- AmMn2Eu3O8 in Amm2: r²SCAN+U mean atomic volume 13.0 Å3/atom
- Mn2MgI6 in C2/m: r²SCAN+U+rVV10 manganese 3d occupation number per atom 5.2, VBM-referenced center of mass of the occupied Mn 3d partial DOS -3.87 eV, iodine 5p occupation number per atom 5.6, VBM-referenced center of mass of the occupied I 5p partial DOS -1.95 eV
- CsMgMn2Cl8 in P-3: r²SCAN+U+rVV10 net magnetization 0.75 μ_B/atom
- KHoP4O12 in C2/c: r2SCAN Vzz(K) -1.50 ×10²¹ V/m², potassium electric field gradient (EFG) asymmetry parameter 0.34, abs(CQ) for K 2.18 MHz, highest nuclear quadrupole resonance frequency of potassium 1.11 MHz